DFT results

| formula | space group | theory | remark | result |
|---|---|---|---|---|
| Bi1 Mg2 O12 Sb3 | Cmm2 | DFT-r2SCAN | - | average nearest-neighbor distance around Sb (CN = 6) 1.993 angstrom |
| Pb1 Se1 Sn1 Te1 | R3m | DFT-PBE | doubtful: the gap is so narrow that the bands may be crossed or inverted | theoretical min. direct gap 0.126 eV |
| Ge1 O4 Si1 | P21 | DFT-PBE | - | a 5.067 angstrom; unit cell dimension b 5.105 angstrom; c 7.131 angstrom; density 2.966 g/cm^3; β (conventional cell) 90.26 deg |
| Nb1 O4 W1 | P-421m | DFT-r2SCAN | - | volume 12 Å³/atom |